* wolframite InTaO4 (P2/c), +1% biaxial strain in the (010) plane: r2SCAN d_max from In to its first coordination shell 2.230 Å, strain perpendicular to the (010) plane -1.018 %
* In3Ag3Y2Gd (Amm2), +1% biaxial strain in the (001) plane: PBEsol d_max from In to its first coordination shell 3.472 Å, strain perpendicular to the (001) plane -0.811 %
* In2Rh4CaBa (P2/m), +1.2% biaxial strain in the (001) plane: r2SCAN d_max from In to its first coordination shell 2.708 Å, strain perpendicular to the (001) plane -1.077 %
* Bi4In2Ba3 (C2/m), +1.5% uniaxial strain along [001]: r2SCAN d_max from In to its first coordination shell 3.096 Å, average transverse strain -0.454 %
* InCrO2 (C2/m), +0.75% biaxial strain in the (010) plane: r2SCAN d_max from In to its first coordination shell 2.273 Å, strain perpendicular to the (010) plane -0.408 %
* In6PAs5 (C222), +1% biaxial strain in the (100) plane: r2SCAN d_max from In to its first coordination shell 2.653 Å, strain perpendicular to the (100) plane -1.087 %
* InAuCa (Pnma), at 1 GPa: r2SCAN d_max from In to its first coordination shell 2.879 Å, volume change -1.498 %
* In5BP6 (C2/m), at 20 GPa: PBEsol d_max from In to its first coordination shell 2.652 Å, volume change -16.85 %